Simulation summary

formula & symmetry & case & method & remark & result \\
\hline
monoclinic HfO$_2$ & P2$_1$/c, #14 & complex of N substituting for O and N substituting for O, 3-fold Hf-coordinated O site (mean distance 2.08 Å) and 3-fold Hf-coordinated O site (mean distance 2.08 Å), total magnetic moment 2 μB for q = +2 and 1 μB for q = +1 & DD-r2SCAN & the spin is unsure; the host also self-traps holes; such values missed their lab check & emission FWHM at 0 K for hole capture in charge state +1 0.58 eV \\
quartz (SiO$_2$) & P3$_2$21, #154 & complex of interstitial Li and Zr substituting for Si, spin magnetic moments of 1 and 0 μB in charge states 0 and -1, respectively & HSE06 & a lower electronic state was found; such values missed their lab check & relaxation energy in charge state 0, from the equilibrium geometry of charge state -1 3.59 eV; relaxation energy in charge state -1, from the equilibrium geometry of charge state 0 2.48 eV \\
HfZrO4 & Pc & Sb on Hf's site, net spin 1 μB at charge -2 and 0 μB at charge -3, in a metastable form at charge -2 & HISS & one charge is never the lowest (negative U); the same atoms are lower as another defect; the host also self-traps holes; such values missed their lab check & emission FWHM at 0 K for hole capture in charge state -3 0.43 eV \\
amorphous multicomponent oxide with In, Ga and Zn cations in a mole ratio of 3:1:1 & - & O atom (of a hydroxyl; neighbours In at 2.27 Å (which has 5 O), In at 2.28 Å (5 O), In at 2.29 Å (6 O); H at 0.967 Å; 0.97 Å from the defect) at interstitial H (charge +1; as a hydroxyl; nearest metals In at 2.5 Å, Ga at 2.6 Å, In at 2.7 Å, In at 2.7 Å and In at 2.7 Å) & LAK ΔSCF on r2SCAN geometries & a learned potential made the glass; without the cell's charged background, about 0.2 eV higher per unit of positive charge & ΔBE(O 1s) relative to the O mean in the defect-free film 1.98 eV \\
Ag impurity at the Σ9 (221)[1-10] symmetric tilt grain boundary in face-centered cubic Rh & - & solute at the Rh site with the most free volume, 1 atom per 0.87 nm² & r²SCAN & this method missed its lab check & E$_{seg}$ relative to a substitutional site in bulk Rh (negative if bound) -0.26 eV \\
Ru & P6$_3$/mmc, #194 & random substitution of ruthenium by manganese, c = 12.0/100 per lattice site, FM starting guess, static ions, averaged over current directions & PBEsol + Kubo-Greenwood & functionals differ widely on it; some moments ended antiparallel, which may not be the lowest order & spin-up residual resistivity (spin parallel to the initial moments) 6.2 μΩ cm; residual electrical resistivity of the down-spin subband alone (initial moments taken as spin up) 7.3 μΩ cm \\
AuAl$_2$ & Fm-3m, #225 & Y substituting for Al & RPBE on r2SCAN geometries & not checked against measurements; may not be converged with the cell's size & solution energy of Y relative to bulk Y and bulk Al 0.42 eV \\
Si$_2$N$_2$O & Cmc2$_1$, #36 & complex of a N-on-O antisite and B substituting for Si, charge +1, spin 1/2, about C1 symmetry, nucleus: B with 3 N at 1.47 to 1.48 Å, part of the defect, 3.42 Å from the atom with the most spin & HSE06 & - & ¹¹B quadrupolar coupling constant C$_Q$ 3.32 MHz; asymmetry parameter of the electric-field-gradient (EFG) tensor 0.08; ∫(ρ↑ − ρ↓) dV over the atom's Voronoi cell 0.000 electrons \\
amorphous gallium-zinc oxide (2:1 Ga:Zn) & - & Zn atom (bonded to 4 O; 3.95 Å from the defect) at interstitial H (charge -1; as H on metal; nearest metals Ga at 1.6 Å, Zn at 1.8 Å, Ga at 2.9 Å, Ga at 3.2 Å and Zn at 3.2 Å) & r²SCAN & not checked against measurements; a learned potential made the glass; usually not the lowest form at this charge; without the cell's charged background, about 0.2 eV higher per unit of positive charge; with the core hole its sign may differ & initial-state zinc 1s core-electron binding energy minus its mean value in the film without defects -0.49 eV; initial-state chemical shift of the Zn 1s XPS binding energy from the same atom's defect-free value -0.15 eV \\
gas-phase dissociative ionization e⁻ + nacnac → CH3NC(CH3)CHC(CH3)N⁺ (rearranged) + CH3 + 2 e⁻ & - & parent molecule: the neutral radical of the N,N'-dimethyl-2,4-pentanediiminato ligand & CCSD(T)//ωB97X-D3(BJ) & not checked against measurements & thermochemical threshold at 0 K 8.49 eV \\
bulk CoO crystal & Fm-3m & etch reaction CoO(s) + 2 HCl(g) + pyridine(g) → CoCl2(py)(g) + H2O(g) (py = pyridine) & RPBE//r2SCAN+rVV10 & only r2SCAN+rVV10 has a lab check's verdict & total reaction energy per atom removed -1.45 eV \\
BN (100) surface & F-43m, #216 & top N atom on the N termination, 18.0 Å thick (1×1) slab with opposite B and N terminations, cut between layers 0.90 Å apart and relaxed & r²SCAN & may depend on the slab's thickness & atomic displacement along the outward surface normal from the bulk-truncated position -0.11 Å; in-plane shift Δr$_∥$ from the bulk lattice site 0.11 Å; QTAIM atomic charge -1.28 e; d$_{min}$(N-B) 1.486 Å; magnetic moment on the atom 0.36 μ_B \\
a-InGaZnO$_4$ with 6.9 surface OH sites per nm² & - & band of the bend of OH bonded to Ga and In (the highest in wavenumber of 3 such; one mode per cell) at the reacting site after the step O-H* + AlMe3 → O-AlMe2* + CH4, cell covering 1.2 square nanometres & PBEsol & not checked against measurements; one small patch, and a learned potential made the glass; the product may have lower forms & I$_{IR}$ per cell (E ⊥ surface) 3.2 km/mol \\
amorphous gallium-zinc oxide (5:1 Ga:Zn) & - & O atom (bonded to 3 Ga and 1 Zn; to 2 Ga and 1 Zn without the defect; 3.37 Å from the defect) at an O vacancy with one H 2.1 Å away (charge -1; as H on metal; the missing O was bonded to 3 Ga; the metals nearest to the vacant site are Ga at 1.5 Å, Ga at 1.7 Å, Ga at 2.5 Å, Ga at 3.5 Å and Zn at 3.5 Å) & HSE06 on r2SCAN geometries & such values missed their lab check; a learned potential made the glass; metals trap two of the electrons & ¹⁷O C_Q -2.86 MHz \\
alpha-Al$_2$O$_3$ & - & complex of an O vacancy defect and Ga substituting for Al, total magnetization (μB): 0 for q = +2, 1 for q = +1, metastable minimum for q = +2 & HISS & one charge is never the lowest (negative U); such barriers missed their lab check, and real ones can be far lower & Marcus-theory energy barrier to electron capture, initial charge +2 2.19 eV; classical h⁺ capture barrier (CCD curve crossing, q$_{initial}$ = +1) 0.78 eV; Marcus-theory energy barrier to hole capture, initial charge +1 0.72 eV \\
TaN & P-6m2 & Ar trapped at a vacancy of Ta, Ar next to 6 N and 8 Ta, including the vacancy's formation, Ar taken from Ar gas, removed Ta referred to the pure element & r2SCAN+rVV10 on rescaled r2SCAN geometries & not checked against measurements & E$_{sol}$ (no ZPE) 10.49 eV; E$_{sol}$ incl. r2SCAN ZPE 10.55 eV \\